formula, space group, case, method, remark, work function Φ [eV]
(11-20) CSnY2 surface, P63/mmc, slab thickness = 7.2 Å, EV93, -, 2.04
(001) Ge6MoNb2 surface, C222, slab thickness = 6.7 Å, OFR2, -, 4.09
(100) GaNi4Pt4 surface, I4/mmm, slab thickness = 7.8 Å, HSE06, doubtful, 4.42
(10-10) AuIn surface, P63/mmc, slab thickness = 7.4 Å, PBEsol, -, 4.01
Pt5PdCu6, P2/m, "(001) surface, 6.5 Å film", HSE06, -, 5.28
1T-tantalum(IV) telluride, P-3m1, "freestanding sheet, 4 layers thick", N12, -, 4.11
(11-20) Co6NiPd surface, P3m1, slab thickness = 6.3 Å, HSE06, "doubtful: the cells may be in different spin or electronic states, so their differences needn't come from the stated change", 4.21
Y6CoCu5, Immm, "(001) surface, 7.2 Å film", r²SCAN, -, 3.23
ZrSnS2Te2, Pm, "sheet, 1 layer", r²SCAN, doubtful, 5.57
(110) Ir4Mg surface, I4/m, slab thickness = 8.6 Å, PBEsol, -, 5.26
(100) Mo3NbW surface, I4mm, slab thickness = 7.9 Å, r²SCAN, -, 3.95
(11-20) CuLa2Si2Zn surface, P-6m2, slab thickness = 8.3 Å, PBEsol, -, 3.52
(10-11) PPt6Y2 surface, R-3m, slab thickness = 14.0 Å, N12, -, 3.82
(101) B2Ta3 surface, P4/mbm, slab thickness = 7.2 Å, PBEsol, -, 3.94
(100) As2PPd8 surface, C2/m, slab thickness = 13.5 Å, r²SCAN, -, 4.73
(010) Sc6SiTe5 surface, C2/m, slab thickness = 6.1 Å, PBEsol, -, 3.45